InGaZnO4 in the amorphous state, O atom (bonded to 2 In, 1 Ga and 1 Zn; 3.55 Å from the defect) at an O vacancy holding one H (charge +1; as H on metal; the missing O was bonded to 1 In and 3 Ga; nearest metals Ga at 2.0 Å, Ga at 2.3 Å, Ga at 2.4 Å, In at 2.5 Å and Ga at 3.7 Å) by LAK on r²SCAN geometries (remark: such values missed their lab check; a learned potential made the glass) -> oxygen-17 quadrupolar coupling C_Q -2.87 MHz